Simulation summary

HSEsol gives the (101) face of tetragonal Ti4Mo (I4/m, no. 87) (8.7 Å film) an electronic density of states near the Fermi level (within about 0.2 eV) of 0.873 states/eV per atom.
r²SCAN+rVV10 predicts that Ti5Sb3 (I4/mcm) has a heat of formation of -0.6 eV/atom.
HSE06 predicts that hexagonal Sc6RuSe2 (P-62m, no. 189) has an electronic density of states near the Fermi level (within about 0.4 eV) of 0.639 states/eV per atom.
PBEsol gives the (110) face of cubic platinum digermanide (Fm-3m, no. 225) (10.6 Å film) a calculated band gap E_g of 0.0 eV. Experimentally, bulk PtGe2 (Pnnm) has a band gap of 0 eV (metallic, no gap).
LDA predicts that the (110) surface of Zr2VN2 (C2/m) (12.3 Å film) has a calculated band gap E_g of 0.0 eV.
HSE06 predicts that Nb8Co (I4/mmm) has an average volume per atom of 17 Å^3/atom.
BLYP predicts that WRh7 (Fm-3m) has an electronic density of states near the Fermi level (within about 0.4 eV) of 1.101 states/eV per atom.
r2SCAN gives Al(Sn) (next to 4 Hf, 4 Nb and 1 Zr) in tetragonal ordered Hf0.5Zr0.5NbSn (I4mm, no. 107) (1 in 10) an energy of substitution of 0.2 eV.
PBEsol gives the (110) face of tetragonal WIr2Al (P4/mmm, no. 123) (4.0 Å film) a surface energy σ of 3.1 J/m2.
PBEsol gives La6ZnGa5 (Immm) a heat of formation of -0.5 eV/atom.
r²SCAN+SOC predicts that the (11-20) face of rhombohedral KIrSe2 (R-3m, no. 166) (11.6 Å film) has an E_vac − E_CBM of 3.1 eV.
PBEsol gives orthorhombic ordered Cd0.2Hg0.8Se0.6Te0.4 (Imm2, no. 44) a heat of formation of -0.2 eV/atom.